First-principles data

Crystal	Theory	Energy referenced to the starting point [eV]
Si: silicon with 3 Ag and 1 H added, structure beca3f	r²SCAN	-2.06